DFT results

Hafnium-site vanadium in TiHf₂S₂Se₄ (P3̄m1, #164) (1 in 8) was studied in DFT (r2SCAN) (remark: doubtful: it includes the strain energy of another functional's geometry), where its substitution energy equals 2.34 eV.
Mo substituting for Zr (8-fold site) in Zr5Pt3 (P63/mcm) (1 in 20) was studied in PET-MAD-S 1.6 (machine-learned potential), where its substitution energy equals 0.42 eV.